Calculated properties

Within PBEsol, the (010) Al3Ag surface (space group R-3m) (film 4.3 angstroms in thickness) is found to have a DOS within ~0.2 eV of E_F of 0.423 states/eV per atom.
Cu substituting for Zn in ZnAg3 (space group P63/mmc) (25% Cu) was studied in optB88-vdW, where its DOS within ~0.4 eV of E_F equals 0.291 states/eV per atom.
A neutral vacancy on the W sublattice (V_W) in a sheet of tungsten diselenide (calculated in a cell of 36 atoms) was studied in WC, where its work function equals 4.92 eV.
MoNbSe4 (space group Pmmn) was studied in PBE+D3(BJ) (remark: without LO-TO splitting), where its ω_max(Γ) equals 323 1/cm.
A neutral vacancy on the N sublattice (V_N) (next to 1 Si) in ZrGe3Si2N8 (space group R-3m) (calculated in a cell of 28 atoms) was studied in PBEsol (remark: doubtful), where its total magnetization of the cell equals 0.233 μB and its largest on-site spin moment equals 0.032 μB.
Within MACE-MPA-0 (machine-learned potential), SiO2 (space group R32) is found to have an E_form of -2.95 eV/atom. Experiment gives SiO2 (phase not stated) a formation enthalpy of -3.146 eV/atom (298 K).
Within LDA, a neutral vacancy on the Pt sublattice (V_Pt) (10-fold site) in Pt2NbSi3 (space group Pmc2_1) (24-atom cell, chemical potentials of the pure elements) (remark: doubtful: it includes the strain energy of another functional's geometry) is found to have an E_f of 2.77 eV.
A neutral Te-on-Ge antisite in GeBiTe2 (space group R-3m) (28-atom cell) was studied in PBEsol, where its mean outward NN displacement Δr around the defect equals 0.137 Å and its max. displacement of host atoms equals 0.148 Å.
Within PBEsol, a neutral vacancy on the Se sublattice (V_Se) in AuCsSe (space group Cmcm) (calculated in a cell of 24 atoms) is found to have a mean outward NN displacement Δr around the defect of -0.276 Å and a max. displacement of host atoms of 0.448 Å.
L10 NiCu (space group P4/mmm) was studied in PBE, where its E_form equals 0.05 eV/atom.
Within PET-OMat-S (machine-learned potential), the (010) surface of W4Ag (space group Fmmm) (6.7 Å film) is found to have a surface energy of 2.48 J m-2.
the (101) cupric oxide surface (space group P4_2/mmc) (film 10.2 angstroms in thickness) was studied in PBE, where its work function equals 5.41 eV. When CuO (tenorite, C2/c) is measured, the work function is 5.3 eV.